Simulation summary

PBE run on cubic LuScAu2 (Fm-3m) finished: calculated density = 12.15 g/cm^3, signed distance to the hull of all other phases (positive above) = 14 meV atom⁻¹, cohesive energy (E_coh) = 4.42 eV/atom, density of states at the Fermi energy = 0.60 per eV per atom
r2SCAN run on ZnIn3AsSe4 (P1) finished: calculated density = 5.28 g/cm^3, signed distance to the hull of all other phases (positive above) = 4 meV atom⁻¹, cohesive energy (E_coh) = 3.08 eV/atom
PBE run on cubic YMgCo4 (F-43m) finished: calculated density = 6.69 g/cm^3, signed distance to the hull of all other phases (positive above) = -20 meV atom⁻¹, cohesive energy (E_coh) = 4.44 eV/atom, density of states at the Fermi energy = 1.45 per eV per atom
r2SCAN+U run on trigonal Ni3TeO6 (P-31c) finished: calculated density = 6.08 g/cm^3
r2SCAN run on triclinic CoTiVS4 (P-1) finished: calculated density = 4.13 g/cm^3, signed distance to the hull of all other phases (positive above) = 6 meV atom⁻¹, cohesive energy (E_coh) = 4.89 eV/atom
r2SCAN run on tetragonal GeI2 (P41212) finished: calculated density = 4.59 g/cm^3, signed distance to the hull of all other phases (positive above) = 62 meV atom⁻¹, cohesive energy (E_coh) = 2.38 eV/atom [experiment: GeI2 (P-3m1): cohesive energy 2.31 eV per atom (heats of formation)]
r2SCAN run on Ag7ZrF15 (R3m) finished: calculated density = 5.62 g/cm^3, signed distance to the hull of all other phases (positive above) = 14 meV atom⁻¹, cohesive energy (E_coh) = 3.57 eV/atom, density of states at the Fermi energy = 0.30 per eV per atom
PBE run on T1-phase NaNbO3 (Cmcm) finished: calculated density = 4.49 g/cm^3, signed distance to the hull of all other phases (positive above) = 24 meV atom⁻¹, cohesive energy (E_coh) = 5.98 eV/atom [experiment: NaNbO3 (orthorhombic, Pbcm): density 4.55 g/cm³]